When the La-H pair (La(Hf)–H(i)) in ordered Hf0.5Zr0.5O2 (Pc) (-2 charge state, polar o-phase, Hf and Zr ordered on alternate (001) planes) is calculated with r2SCAN (remark: such values missed their lab check, which had only other elements; the frozen core may make Hf's shifts 10 to 20% too large), the initial-state Hf 4f BE shift vs. pristine bulk (one atom, 2.7 Å from defect center) is -0.16 eV.